Simulation summary

monoclinic ZrO2 (P21/c), Pb on Zr's site, charge 0
functional: r2SCAN
remark: such values missed their lab check, which had only other elements
initial-state Zr 3d BE shift vs. pristine bulk (one atom, 3.4 Å from defect center): -0.05 eV
initial-state Zr 3d core-level binding-energy shift relative to the perfect crystal (single atom 3.5 Å from the defect center, lower value of the 2 inequivalent sites at that distance): -0.08 eV
Zr 3d BE(defective) − BE(pristine), initial state only, 4-atom mean for the higher-valued of 2 kinds of site at 3.5 Å from the defect centre: -0.01 eV
initial-state Zr 3d BE shift vs. pristine bulk (one atom, 3.6 Å from defect center): -0.05 eV

HfZrO4 (Pc), vacancy of O next to a vacancy of O, polar orthorhombic phase, Hf and Zr in alternate (001) planes, charge -2, on the O site with 2 Hf at 2.04 to 2.13 Å and 1 Zr at 2.17 Å and the O site with 2 Hf at 2.13 to 2.25 Å and 2 Zr at 2.13 to 2.26 Å
functional: r2SCAN
remark: such values missed their lab check, which had only other elements
initial-state Zr 3d BE shift vs. pristine bulk (one atom, 2.1 Å from defect center): -1.07 eV
initial-state Zr 3d BE shift vs. pristine bulk (one atom, 2.5 Å from defect center): -1.18 eV
initial-state Zr 3d BE shift vs. pristine bulk (one atom, 3.2 Å from defect center): -0.73 eV